{"compound": "SiO2/Si(110) stack", "system": "Si atom (bonded to 3 O at 1.63 to 1.64 Å and 1 Si at 2.55 Å; 1.4 Å from the defect's centre; 4.5 Å into the amorphous SiO2 from the interface) at an O vacancy (charge 0; 5.5 Å into the amorphous SiO2 from the interface) in a stack", "method": "r2SCAN ΔSCF on HSE06 geometries", "remark": "atoms' shifts narrowly missed their lab check; one small model of the interface; the frozen core made Si's shifts 12% too large in test molecules; includes this model's interface dipole", "Si 2p core-level shift relative to the mean binding energy inside defect-free Si [eV]": 3.40}